Task: estimate the PBEsol result for a neutral Fe-on-P antisite in YFe2GeP (I4mm) (25-atom cell, from the pure elements).
Answer: formation energy 3.52 eV

Q: What does PBEsol give for the neutral Rh vacancy in a sheet of GeRhTe<sub>3</sub> (30-site supercell, all Δμ = 0 relative to the elemental phases) (remark: doubtful: a missing or small moment may come from starting with too little spin, or none)?
A: The formation energy is 2.76 eV.

Q: What does HSE06 give for a neutral Au-on-Sc antisite in ScRhAu2 (P4/mmm) (32-atom cell, from the pure elements) (remark: doubtful: it includes the strain energy of another functional's geometry)?
A: The formation energy is 3.31 eV.

Q: What does PET-OMAD-S (machine-learned potential) give for the neutral Si vacancy (site 4 of 7) in GeSi<sub>7</sub>C<sub>7</sub>Sn (Cm, #8) (48-site supercell, all Δμ = 0 relative to the elemental phases)?
A: The formation energy is 2.06 eV.

Task: estimate the PBEsol result for the neutral P vacancy (5-fold site) in Ca<sub>2</sub>GeP<sub>2</sub> (Cmc2<sub>1</sub>, #36) (30-site supercell, all Δμ = 0 relative to the elemental phases).
Answer: formation energy 1.59 eV

Task: estimate the BEEF-vdW result for the neutral S vacancy in gersdorffite (NiAsS) (P2<sub>1</sub>3, #198) (24-site supercell, all Δμ = 0 relative to the elemental phases).
Answer: formation energy 1.76 eV

Task: estimate the r²SCAN result for a neutral Zr-on-Pt antisite defect (next to 4 Mg and 4 Zr) in Mg<sub>2</sub>ZrPt<sub>3</sub> (P-3m1, #164) (36-site supercell, all Δμ = 0 relative to the elemental phases).
Answer: formation energy 2.85 eV

Task: estimate the BLYP result for the neutral Si vacancy in Ta<sub>5</sub>Ga<sub>2</sub>Si (Fmmm, #69) (32-site supercell, all Δμ = 0 relative to the elemental phases) (remark: doubtful: it includes the strain energy of another functional's geometry).
Answer: formation energy 3.75 eV

Task: estimate the PBEsol result for a neutral Sn vacancy (next to 3 Ge and 1 Si) in Sn5Ge6Si5 (P3m1) (64-atom cell, from the pure elements).
Answer: formation energy 1.90 eV

Task: estimate the SOGGA result for a neutral C interstitial in Ti3W5 (C2/m) (24-atom cell, Ti-rich) (remark: doubtful: it includes the strain energy of another functional's geometry).
Answer: formation energy -0.98 eV

Q: What does LDA give for a neutral Sn-on-Si antisite defect in SnGe<sub>2</sub>Si<sub>3</sub>N<sub>8</sub> (R-3m, #166) (28-site supercell, all Δμ = 0 relative to the elemental phases) (remark: doubtful: it includes the strain energy of another functional's geometry)?
A: The formation energy is 4.14 eV.

Q: What does AM05 give for a neutral Cu interstitial in Pb7Bi4Se13 (P-1) (48-atom cell, from the pure elements) (remark: doubtful: it includes the strain energy of another functional's geometry)?
A: The formation energy is 1.21 eV.

Task: estimate the MACE-MPA-0 (machine-learned potential) result for the neutral Bi vacancy (site 2 of 3) in Cu<sub>2</sub>Bi<sub>5</sub>O<sub>12</sub> (C2/m, #12) (38-site supercell, all Δμ = 0 relative to the elemental phases).
Answer: formation energy 4.90 eV

Task: estimate the r²SCAN result for the neutral Hg self-interstitial in BeCdHg<sub>6</sub>Se<sub>8</sub> (P-42m, #111) (32-site supercell, all Δμ = 0 relative to the elemental phases) (remark: doubtful: it includes the strain energy of another functional's geometry).
Answer: formation energy 1.98 eV

Q: What does r²SCAN give for the neutral Zr vacancy in Ra<sub>2</sub>ZrSnO<sub>6</sub> (Fm-3m, #225) (40-site supercell, all Δμ = 0 relative to the elemental phases)?
A: The formation energy is 17.46 eV.

Task: estimate the PBEsol result for a neutral Li interstitial in BaSrGa4O8 (P-31m) (42-atom cell, from the pure elements).
Answer: formation energy 0.33 eV